Task: estimate the r²SCAN+rVV10 result for a freestanding Hf0.5Zr0.5O2 membrane with (110) faces and 2 cation layers, derived from the tetragonal P42/nmc polymorph (Miller indices refer to a 3.6 × 3.6 × 5.2 Å cell, alternating Hf and Zr planes, clean surfaces, symmetry-constrained) (remark: this method missed its lab check; keeps its phase only while its symmetry is held).
Answer: percentage change from bulk in the separation of cation layers 1 and 2 (labelled from the surface inwards, mean of upper and lower faces) 2.0 %

Task: estimate the r²SCAN+rVV10 result for a freestanding (011)-oriented monoclinic ZrO2 (P21/c) thin film with a thickness of 8 cation layers (2 O removed per 38 Å² of each surface, with 2 F added in place of each) (remark: not checked against measurements).
Answer: percentage change from bulk in the separation of cation layers 1 and 2 (labelled from the surface inwards, mean of upper and lower faces) 2.8 %, percentage change from bulk in the separation of cation layers 2 and 3 (labelled from the surface inwards, mean of upper and lower faces) -1.1 %, percentage change from bulk in the separation of cation layers 3 and 4 (labelled from the surface inwards, mean of upper and lower faces) 2.1 % and percentage change from bulk in the separation of cation layers 4 and 5 (labelled from the surface inwards, mean of upper and lower faces) -0.5 %

Q: What does r²SCAN+rVV10 give for a freestanding HfO2 membrane with (010) faces and 4 cation layers, derived from the centrosymmetric Pbcn polymorph (indexed with a = 4.9 Å, b = 5.7 Å, c = 5.2 Å, no adsorbates) (remark: this method missed its lab check)?
A: The percentage change from bulk in the separation of cation layers 1 and 2 (labelled from the surface inwards, mean of upper and lower faces) is -2.4 % and the percentage change from bulk in the separation of cation layers 2 and 3 (labelled from the surface inwards, mean of upper and lower faces) is -1.0 %.